Computed values

Task: estimate the harmonic transition-state theory on rev-vdW-DF2 result for CH₂CH₂NH₂(ads) → CHCH₂NH₂(ads) + H(ads) on CoSi₂(110) with mixed Co/Si termination (remark: this method missed its lab check on barriers).
Answer: log10 of the forward rate constant in s⁻¹ (200 °C) 5.2, log10 of the forward rate constant in s⁻¹ (300 °C) 6.6, log10 of the forward rate constant in s⁻¹ (400 °C) 7.6 and log10 of the backward rate constant in s⁻¹ (300 °C, per site at unit coverages) 7.3

Q: What does harmonic transition-state theory on r²SCAN+rVV10//rev-vdW-DF2 give for the reaction Co(CO)4* → Co(CO)3* + CO* on Co/Si-terminated CoSi(100) precovered with 20.5 Co per nm² (1.17 nm² cell) (remark: the same calculation in rev-vdW-DF2 missed its lab check on clean surfaces' barriers; the energy of spin polarization is rev-vdW-DF2's; an adsorbed state may be short-lived; it may split as it lands; the slab's lower magnetic state isn't used; may be too fast, as any rise to the separated fragments isn't counted)?
A: The log10 of the forward rate constant in s⁻¹ (200 °C) is 13.0, the log10 of the forward rate constant in s⁻¹ (300 °C) is 13.0 and the log10 of the forward rate constant in s⁻¹ (400 °C) is 12.9.

Task: estimate the harmonic transition-state theory on rev-vdW-DF2 result for SiH(CH₃)₃* → Si(CH₃)₃* + H* on Ir(111) precovered with 7.8 CH₃/nm² (periodic surface cell of 1.03 square nanometres) (remark: this method missed its lab check on clean surfaces' barriers; the barrier may be too high, as the path starts above the reactants' lowest state; the layer rearranges into a higher form than its reference, and a lower one may exist; may be too fast, as any rise to the separated fragments isn't counted).
Answer: log10 of the forward rate constant in s⁻¹ (200 °C) -6.2, log10 of the forward rate constant in s⁻¹ (300 °C) -3.5, log10 of the forward rate constant in s⁻¹ (400 °C) -1.6 and log10 of the reaction probability per collision from the gas (300 °C, if the layer doesn't block it) -16.4

Q: What does harmonic transition-state theory on r²SCAN+rVV10//rev-vdW-DF2 give for the reaction Cu(Me-amd)* → Cu(CH3NC(CH3)NCH2)* + H* on Al-terminated θ-CuAl2(001) precovered with 2.7 CH3CH(CH2)CH3 per nm² (1.46 nm² cell, Me-amd: N,N'-dimethylacetamidinate) (remark: the same calculation in rev-vdW-DF2 missed its lab check on clean surfaces' barriers; the surface itself rearranges; the layer rearranges into a higher form than its reference, and a lower one may exist; the search may have missed a lower arrangement of the layer; may be too fast, as any rise to the separated fragments isn't counted)?
A: The log10 of the forward rate constant in s⁻¹ (200 °C) is 5.7, the log10 of the forward rate constant in s⁻¹ (300 °C) is 6.8, the log10 of the forward rate constant in s⁻¹ (400 °C) is 7.6 and the log10 of the reaction probability per collision from the gas (300 °C, if the layer doesn't block it) is 0.0.